Simulation summary

DFT (PBEsol) gives ordered CsI₀.₇₅Br₀.₂₅ (#229) a longitudinal wave speed c_L in a polycrystal of 2.277 km/s, a polycrystalline transverse sound velocity of 1.322 km/s and a Debye temperature (elastic) of 123.5 K.
DFT (PBEsol) gives YLu3Ni4Sb4 (P-43m) a calculated density of 9.275 g/cm^3, an average nearest-neighbour interatomic distance of 2.682 angstrom, an a of 6.207 angstrom, an average nearest-neighbor distance around Lu (CN = 4) of 2.682 angstrom and an average nearest-neighbor distance around Y (CN = 4) of 2.706 angstrom.
GFN1-xTB (tight binding) gives zincblende GaAs ((001) plane strained biaxially by -3%) a strain energy per atom of 12.12 meV per atom and an average in-plane stress (tensile positive) of -2.817 GPa.
DFT (PBEsol) gives CaMg₂N₂ (#164) a Debye temperature (elastic) of 714.5 K.